{"formula": "paraguanajuatite (bismuth(III) selenide)", "case": "Ag substituting for Bi", "xc": "DD-RSH-CAM", "remark": "a further charge may be stable; this method missed its lab check", "highest stable charge q [e]": 0.00, "lower limit of the stable charge states [e]": -2}
{"formula": "Ga2O3 (amorphous)", "case": "Ga atom (bonded to 4 O; 3.16 Å from the defect) at an O vacancy holding one H (charge +1; as H on metal; the missing O was bonded to 3 Ga; nearest metals Ga at 1.9 Å, Ga at 1.9 Å, Ga at 2.2 Å, Ga at 3.2 Å and Ga at 3.4 Å)", "xc": "r2SCAN meta-GGA", "remark": "such values missed their lab check; a learned potential made the glass", "⁷¹Ga quadrupole coupling C_Q (eQV_zz/h) [MHz]": 26.2, "quadrupolar asymmetry parameter η_Q": 0.10}
{"formula": "non-crystalline In–Ga–Zn oxide with [In]:[Ga]:[Zn] = 2:1:3", "case": "In atom (bonded to 7 O; to 6 O without the defect; 3.81 Å from the defect) at an O vacancy holding two H (charge 0; as two H on metals; the missing O was bonded to 1 Ga and 3 Zn; nearest metals Zn at 1.9 Å, Zn at 2.0 Å, Zn at 2.5 Å, Ga at 3.2 Å and Zn at 3.3 Å)", "xc": "LAK on r²SCAN geometries", "remark": "such values missed their lab check, which had only other elements; a learned potential made the glass", "nuclear quadrupole interaction constant C_Q(¹¹⁵In) [MHz]": -211}
{"formula": "monoclinic ordered In0.125Al0.875N", "sg": "Cm", "case": "Re substituting for Al, ordered compound, not a random alloy, Wyckoff site 4b, 4 × N at d_avg = 1.90 Å", "xc": "HSE06 hybrid DFT", "remark": "a charge may not be stable", "highest stable charge q [e]": 4}
{"formula": "hexagonal tantalum nitride Ta5N6", "sg": "P63/mcm", "case": "Ir interstitial", "xc": "optB86b-vdW on r²SCAN geometries", "remark": "not checked against measurements", "solution energy of Ir relative to bulk Ir [eV]": 5.42}
{"formula": "an extra Zn atom in amorphous Ga2O3", "case": "Fermi level at mid-gap", "xc": "HSE06 on r²SCAN geometries", "remark": "not checked against measurements; a learned potential made the glass", "charge state with the lowest formation energy [e]": 2}
{"formula": "low quartz (silicon dioxide)", "case": "vacant Si site neighboring the H interstitial, spin state with total moment 1 μB for defect charge -2 and 0 μB for defect charge -3, metastable form of the defect at charge -2", "xc": "HSE06 hybrid DFT", "remark": "one charge is never the lowest (negative U); an unsure charge correction; such values missed their lab check", "reorganization energy in charge state -2, from the optimized geometry of charge state -3 [eV]": 1.20, "HR factor, q = -2, starting at the q = -3 geometry": 26, "effective phonon energy at charge -2, -2/-3 configuration coordinate [meV]": 38, "reorganization energy in charge state -3, from the optimized geometry of charge state -2 [eV]": 1.41, "HR factor, q = -3, starting at the q = -2 geometry": 29, "effective phonon energy at charge -3, -2/-3 configuration coordinate [meV]": 42}
{"formula": "gallium(III) arsenide", "case": "Be substituting for Ga neighboring a vacant Ga site, spin state with total moment 2 μB for defect charge -2 and 1 μB for defect charge -3", "xc": "HISS", "remark": "the pair isn't bound at some charges; such barriers missed their lab check, and real ones can be far lower", "Marcus activation energy for electron capture by the defect in charge state -2 [eV]": 0.26, "activation barrier for capture of a hole at charge -3, Marcus model [eV]": 0.30}
{"formula": "polar Pca2₁ phase of ZrO2 with 6.25 cat.% In and compensating vacancies on 1.56% of O sites", "case": "(001) layer under equibiaxial strain of -2%, one Zr30In2O63 special quasi-random cell, domain-wall-free polarization reversal through the tetragonal phase", "xc": "r²SCAN+rVV10", "volume per cation site (TS) [Å^3]": 33.13, "calculated bandgap (at the transition state) [eV]": 3.93}
{"formula": "F/a-HfO2 at 6.7 F atoms nm⁻²", "case": "Cl atom (bonded to Cl) of intact adsorbed Cl2, adsorbate coverage of 0.84 per nm²", "xc": "r²SCAN on r²SCAN+rVV10 geometries", "remark": "one small patch, and a learned potential made the glass; the surface is metastable, as it has a lower form", "ground-state Bader charge of Cl [e]": -0.04}
{"formula": "GaN(10-10), with one NH2 on each top Ga and one H on each top N", "case": "gain peak (mostly the N-H stretch of weakly hydrogen-bonded NH bonded to three Ga) in the infrared difference spectrum (after less before, reacting groups only, field normal to the surface, 20 cm-1 line width) of the step N-H* + SiMe3(NMe2) → N-SiMe3* + HNMe2, 1.0 nm² cell", "xc": "r²SCAN+rVV10", "remark": "the product may have lower forms", "band position (harmonic approximation) [1/cm]": 3400}
{"formula": "amorphous In-Ga-O with In:Ga = 3:1", "case": "In atom (bonded to 5 O at 2.07 to 2.13 Å), melt-quench model no. 6, without defects", "xc": "r²SCAN with semicore states", "remark": "such values missed their lab check, which had only other elements; a learned potential made the glass", "nuclear quadrupole interaction constant C_Q(¹¹⁵In) [MHz]": 252}
{"formula": "MgO", "sg": "Fm-3m", "case": "Ti on Mg's site next to a vacancy of Mg, charge -2, spin 1, about C2v symmetry, nucleus: O with 5 Mg at 2.07 to 2.13 Å and 1 Ti at 2.21 Å, 2.21 Å from the atom with the most spin, mean of 2 alike", "xc": "r²SCAN on HSE06 geometries", "oxygen-17 quadrupole coupling constant (QCC) [MHz]": -0.34, "spin-up minus spin-down electron count in the atom's Voronoi cell [electrons]": 0.029}
{"formula": "Al(CH3CH(CH2)CH3)2Cp adsorbed on Al-terminated D023-ZrAl3(110)", "xc": "detailed balance with unit sticking on r²SCAN+rVV10//rev-vdW-DF2", "remark": "the same calculation in rev-vdW-DF2 missed its lab check on binding energies; some starts fell apart, so it may be short-lived", "log10(k_des/s⁻¹) at 200 °C": 5.1, "log10(k_des/s⁻¹) at 300 °C": 7.4, "log10(k_des/s⁻¹) at 400 °C": 9.1}
{"formula": "diamond(100)-(2×1), with one H on each dimer atom, after adsorbing 2.0 O per nm²", "case": "1.01 nm² cell", "xc": "rev-vdW-DF2//r²SCAN+rVV10", "remark": "a rebuilt layer, which a real surface needn't reach; r2SCAN+rVV10 missed its lab check on level shifts", "change in vacuum level on surface modification, aligned to the potential in the slab interior [eV]": 0.31}
{"formula": "H at an interstitial site in amorphous In-Hf oxide (In:Hf = 5:1 at. ratio)", "case": "N = 155 atoms, sample 1, E_F − E_CBM = 0, with respect to ½H2", "xc": "r2SCAN meta-GGA", "remark": "a learned potential made the glass; not checked against measurements", "formation energy of the most favorable site in the +1 charge state [eV]": -1.25, "formation energy at the energetically preferred site for net charge -1, taking only the hydride form for the -1 state [eV]": 1.15, "defect formation energy at the lowest-energy site (q = -1, OH beside two trapped electrons) [eV]": 0.40}
{"formula": "atomic O adsorbed on Mo(321) precovered with 3.6 N(CH3)2 per nm²", "case": "1.11 nm² cell", "xc": "RPBE//rev-vdW-DF2", "remark": "the same calculation in rev-vdW-DF2 missed its lab check on clean surfaces", "formation energy relative to H2O(g) and H2(g) [eV]": -1.19, "adsorption energy difference from the bare surface (positive if weaker) [eV]": 0.23}
{"formula": "amorphous Ga-Zn-O with Ga:Zn = 1:5", "case": "O atom (bonded to 1 Ga and 3 Zn; 3.27 Å from the defect) at an O vacancy (charge 0; the missing O was bonded to 1 Ga and 3 Zn; nearest metals Zn at 1.4 Å, Zn at 1.8 Å, Zn at 1.9 Å, Ga at 3.0 Å and Zn at 3.4 Å)", "xc": "LAK on r²SCAN geometries", "remark": "such values missed their lab check; a learned potential made the glass; includes a lasting rearrangement of the glass", "¹⁷O quadrupolar coupling constant C_Q [MHz]": -1.13}
{"formula": "surface reaction AlH3F(ads) + RuF4(ads) → RuHF4(ads) + AlH2F(ads) on Al/Ru-terminated RuAl(110)", "xc": "harmonic transition-state theory on r²SCAN+rVV10//rev-vdW-DF2", "remark": "the same calculation in rev-vdW-DF2 missed its lab check on barriers; the energy of spin polarization is rev-vdW-DF2's; the path may rise further; only an estimate, as no saddle converged; the slab's lower magnetic state isn't used; further bonds break past the saddle", "log10 of the forward rate coefficient in s⁻¹ per surface site at 200 °C, for unit coverages of the reactants": 13.0, "log10 of the forward rate coefficient in s⁻¹ per surface site at 300 °C, for unit coverages of the reactants": 13.1, "log10 of the forward rate coefficient in s⁻¹ per surface site at 400 °C, for unit coverages of the reactants": 13.1}
{"formula": "bare Si0.5Ge0.5(100), with buckled dimers (p(2×2))", "case": "etch step SOCl2(g) → Cl (on 1 Si) + SOCl (on 1 Ge) (SOCl2 breaking its S-Cl bond), 1.22 nm² cell", "xc": "HSE06-D3(BJ)//r²SCAN+rVV10", "remark": "not checked against measurements; one random arrangement of the alloy", "energy change on adsorption of the intact reactant (negative if bound) [eV]": -1.16, "E(product) − E(separated reactants) [eV]": -3.19}
{"formula": "the gas-phase protolysis Rh(CH2CHCHCH2)Cp + CH3OH → Rh(CH2CHCHCH2)(CH3O) + CpH", "xc": "ωB97X-D3(BJ)", "singlet TS entropy relative to isolated reactants (T = 298 K, p = 1 bar) [J/(mol K)]": -161.9, "zero-point energy correction to the activation enthalpy from separated reactants (singlet pathway) [kJ/mol]": -10.5}
{"formula": "F diffusion along the Ir(111)/O-terminated α-quartz SiO2(0001) coincidence interface", "case": "13:4 heterointerface supercell, azimuthal angle 13.9°, misfit strain of -0.4% and -0.4% accommodated in SiO2", "xc": "r2SCAN meta-GGA", "remark": "this method missed its lab check; an idealized interface; metastable, as the host can rebuild around the defect; some host atoms leave their sites in the lowest form; the defect probably lies lower away from the interface", "interstitial F migration energy along [-101] [eV]": 1.29, "interstitial F migration energy along [1-21] [eV]": 1.29}
{"formula": "clean wz-ZnO(10-10) surface", "case": "ordered monolayer of the sulfonic acid C6H6O3S (R-SO3H → RSO3* + H*, R = phenyl, H* on a surface anion), molecular coverage 2.98 nm⁻², 1 per periodic cell", "xc": "rev-vdW-DF2", "remark": "this kind of calculation missed its lab check; such tilts were far too large", "chain tilt with respect to the substrate normal [deg]": 54}
{"formula": "amorphous In-Zn oxide (In:Zn = 1:3)", "case": "Zn atom (bonded to 5 O; 3.39 Å from the defect) at an O vacancy holding one H (charge -1; as H on metal; the missing O was bonded to 1 In and 3 Zn; nearest metals Zn at 1.9 Å, Zn at 2.0 Å, Zn at 2.1 Å, In at 2.2 Å and Zn at 3.1 Å)", "xc": "HSE06 on r²SCAN geometries", "remark": "such values missed their lab check; a learned potential made the glass; it may ionize in a larger cell; metals trap two of the electrons, and in HSE06 such forms are almost never as stable as charge +1", "QCC C_Q for Zn-67 [MHz]": 20.2}
{"formula": "(In, Y)-codoped AlN in the rocksalt structure (16.7% and 16.7% of cation sites, respectively)", "case": "zero external stress, random alloy modelled by one Al32In8Y8N48 SQS", "xc": "DFT-LDA", "remark": "the same calculation in HSE06 missed its lab check", "calculated bandgap (counting any defect levels) [eV]": 2.32}
{"formula": "SnF4(001)", "case": "reaction SnBr4* → Sn vacancy + SnBr4(g) at a top Sn atom (originally bonded to 6 F), 1.65 nm² cell", "xc": "r²SCAN+rVV10", "remark": "not checked against measurements; a state may be metastable", "energy required for desorption of the etch product [eV]": 1.85}
{"formula": "transition state of the gas-phase protolysis Rh(CH2CHCHCH2)Cp + HBr → Rh(CH2CHCHCH2)Br + CpH", "case": "singlet-state reaction", "xc": "ωB97X-D3(BJ)", "imag. freq. (abs. value) [1/cm]": 214, "Hirshfeld charge of the first reactant fragment [e]": 0.55}
{"formula": "V_O + 2F defect close to the orthorhombic Hf0.5Zr0.5O2(100)/amorphous Al2O3 interface", "case": "within non-crystalline Al2O3, 0.0 Å from interface no. 1", "xc": "HSE06 hybrid DFT", "remark": "one site in one model; a metastable level; the glass itself may hold the carrier; this method missed its lab check", "CTL (0/-1) relative to the o-Hf0.5Zr0.5O2 VBM [eV]": 5.44, "CTL (-1/-2) relative to the o-Hf0.5Zr0.5O2 VBM [eV]": 5.31}
{"formula": "clean Y2O3(111) surface of the bixbyite phase", "case": "reaction Y* + In(CH3)3(g) → [1 In in Y's place]* + Y(CH3)3(g) at a top Y atom (originally bonded to 5 O), lateral cell area of 1.94 nm²", "xc": "rev-vdW-DF2//r²SCAN+rVV10", "remark": "not checked against measurements", "calculated reaction energy of the conversion reaction [eV]": 5.16}
{"formula": "bilayer of H-MoSeTe (Te-Mo-Se from the bottom) on H-MoSeTe (Se-Mo-Te from the bottom) in AbA BcB stacking", "case": "anion positions in capital letters, lowest atomic plane first", "xc": "HSE06 on r²SCAN+rVV10 geometries", "remark": "not checked against measurements", "calculated bandgap [eV]": 1.65}
{"formula": "bare Ti(0001) substrate", "case": "ordered monolayer of the thiol C6H6S (R-SH → RS* + ½ H2, R = phenyl), molecular coverage 3.37 nm⁻², 1 per periodic cell", "xc": "optB88-vdW on rev-vdW-DF2 geometries", "remark": "not checked against measurements; r2SCAN+rVV10's magnetism here may be an artefact; a ring has leant over, and binds through its carbons; without spin, though the layer may be magnetic", "energy change per molecule on reaction of the gas with the uncoated surface (negative if energy is released) [eV]": -3.66}
{"formula": "amorphous Ga-Zn-O with Ga:Zn = 2:1", "case": "H atom (neighbours Ga at 1.59 Å (which has 3 O), Ga at 1.99 Å (4 O); nearest O at 2.59 and 2.62 Å) at an O vacancy holding one H (charge +1; as H on metal; the missing O was bonded to 2 Ga and 1 Zn; nearest metals Ga at 1.6 Å, Zn at 2.4 Å, Ga at 2.4 Å, Ga at 3.1 Å and Ga at 3.1 Å)", "xc": "r2SCAN meta-GGA", "remark": "such values missed their lab check, which had only other elements; a learned potential made the glass", "²H QCC (C_Q) [MHz]": 0.073, "quadrupolar asymmetry parameter η_Q": 0.26}